First-principles data

Within r2SCAN, Y2RhGa3 (P63/mmc) is found to have an energy of formation of -0.80 eV/atom. LaCu4Al (Cmmm) was studied in r2SCAN, where its energy of formation equals -0.28 eV/atom. Within r2SCAN, orthorhombic Pd2S2Y7 (Imm2) is found to have an energy of formation of -1.10 eV/atom. monoclinic Ba3Ga4In7 (C2/m) was studied in r2SCAN, where its energy of formation equals -0.45 eV/atom. monoclinic Cu2NbPd8 (C2/m) was studied in r2SCAN, where its energy of formation equals -0.24 eV/atom. Within r2SCAN, Sr5AgZn4 (P4/mmm) is found to have an energy of formation of -0.17 eV/atom. Within r2SCAN, orthorhombic Al3Cu4Zn (Pmma) is found to have an energy of formation of -0.19 eV/atom. trigonal CsFeH6In (P312) was studied in r2SCAN, where its energy of formation equals -0.07 eV/atom. orthorhombic Cd2F8SnZn (Cmmm) was studied in r2SCAN, where its energy of formation equals -2.42 eV/atom. Within r2SCAN+rVV10, cubic I3Pr3Pt (I4132) is found to have an energy of formation of -1.43 eV/atom. YSc2Pt (Cmcm) was studied in r2SCAN, where its energy of formation equals -0.75 eV/atom. hexagonal Hf6In2Mn (P-62m) was studied in r2SCAN, where its energy of formation equals -0.17 eV/atom.